MnNi₃Ga in I4mm by r²SCAN → in-plane strain for the best match to the Si(001) substrate without symmetry breaking 3.2 %, minimum coincidence cell area A_min on Si(001) (misfit ≤ 2%) 237 Å², ε_misfit for the best simple lattice match to Si(001) without symmetry breaking 3.2 %, epitaxial strain on Si(001) (best simple match) 3.2 %